Computed values

## RbEuCl3 (Pnma)
r2SCAN+rVV10 results
nearest-neighbour bond length d(Eu–Cl): 2.83 Å
nearest-neighbour bond length d(Rb–Cl): 3.24 Å

## Ca7Au3 (P63mc)
r2SCAN results
nearest-neighbour bond length d(Ca–Au): 2.98 Å